InSbO4 [Cmmm]
functional: DFT (r2SCAN)
mean Bader charge on indium atoms: 2.05 e
mean Bader charge on antimony atoms: 3.07 e
mean Bader charge on oxygen atoms: -1.28 e

SnCdSr2Cl8 [P2/m, #10]
functional: r2SCAN+rVV10
mean Bader charge on strontium atoms: 1.63 e
mean Bader charge on cadmium atoms: 1.26 e
mean Bader charge on tin atoms: 1.38 e
mean Bader charge on chlorine atoms: -0.74 e

C4H4CdN4O6 [P2_1/c, #14]
functional: r2SCAN+rVV10
mean Bader charge on cadmium atoms: 1.38 e
mean Bader charge on carbon atoms: 0.57 e
mean Bader charge on oxygen atoms: -0.56 e
mean Bader charge on nitrogen atoms: -0.21 e
mean Bader charge on hydrogen atoms: 0.14 e

SnGaNi2La [P4/nmm, #129]
functional: DFT (r2SCAN)
mean Bader charge on lanthanum atoms: 1.53 e
mean Bader charge on nickel atoms: -0.59 e
mean Bader charge on gallium atoms: -0.11 e
mean Bader charge on tin atoms: -0.25 e